{"compound": "Zr₆AlGa₂N₃", "space_group": "C2/m, #12", "method": "r²SCAN+SOC", "remark": "doubtful: it includes the strain energy of another functional's geometry", "formation enthalpy [eV/atom]": -1.2}
{"compound": "Sn₄Ta₄TeSe₃", "space_group": "I4mm, #107", "method": "r²SCAN+D3(BJ)", "DOS within ~0.4 eV of EF [states/eV per atom]": 0.398}